Calculated properties

VTi2SiC4 (P3m1); r2SCAN; ρ: 3.868 g cm⁻³; mean nearest-neighbour (NN) spacing: 1.944 Å; a-axis lattice constant: 3.240 Å; lattice parameter c: 10.52 Å; average nearest-neighbor distance at the 4-coordinate V site: 1.961 Å
BaMnSb2O8 (C2/m); HSE06; ρ: 5.065 g cm⁻³; mean nearest-neighbour (NN) spacing: 1.939 Å; a-axis lattice constant: 8.454 Å; cell length b: 5.579 Å; lattice parameter c: 7.850 Å; β (conventional cell): 93.13 degrees